First-principles data

Calculations on a 2D sheet of ordered MoS$_{0.5}$Se$_{1.5}$ (+4% uniaxial strain along a shortest lattice vector, other dimensions held) with GFN1-xTB (tight binding) yield a lowest optical-branch frequency at the BZ center (negative for an imaginary mode) of 85.90 cm^-1.
Calculations on phenacite-type germanium(IV) nitride with LDA yield an electron band mass of 0.26 m_e.